DFT results

According to r2SCAN molecular dynamics, one impact of a neutral 5 eV O atom on unsupported monolayer h-BN (incident along the normal, aimed at a point 0.1 Å from the highest B atom, on a line that passes 0.10 Å from B at the top and 1.38 Å from N at the top, slab at 0 K) (remark: one trajectory, not a mean) has a largest depth attained by O along the inward normal from the uppermost host atom (negative above it) of -1.16 angstrom, a nearest approach of the impinging particle to any boron atom of 1.12 angstrom and a nearest approach of the impinging particle to any nitrogen atom of 1.87 angstrom.